Simulation summary

KNb4O6 (space group #123)
functional: DFT (r2SCAN)
G-modulus: 107 GPa
modulus of elasticity: 272 GPa

Cs6RbAs (space group C2/c)
functional: DFT (r2SCAN)
G-modulus: 1 GPa
modulus of elasticity: 2 GPa

Hf4TaN4 (space group #87)
functional: DFT (r2SCAN)
G-modulus: 158 GPa
modulus of elasticity: 395 GPa

thortveitite-type Sc2Ge2O7
functional: DFT (r2SCAN)
G-modulus: 61 GPa
modulus of elasticity: 161 GPa